Ti3Ir3Ge2Si (space group P-62m) by r²SCAN → EFG Vzz (Ir) -5.03 ×10²¹ V/m², quadrupole asymmetry parameter for iridium 0.90
Sc2WO6 (space group P321) by r²SCAN → electron-polaron mass m_pol 4.9 m0